Computed values

crystal & system & theory & remark & result \\
\hline
an adlayer of NH3 on Al-terminated NiAl(100) & 1.0 nm² cell & RPBE//rev-vdW-DF2 & not checked against measurements & mean adsorption energy per adsorbate (negative if bound) (7.0 per nm²) -0.39 eV; mean adsorption energy per adsorbate (negative if bound) (8.0 per nm²) -0.26 eV \\
an adlayer of CH3 on Al-terminated D023-ZrAl3(110) & 1.47 nm² cell & r2SCAN+rVV10//rev-vdW-DF2 & not checked against measurements; the surface itself rearranges; at best metastable in rev-vdW-DF2 & mean adsorption energy per adsorbate (negative if bound) (10.9 per nm²) -1.67 eV \\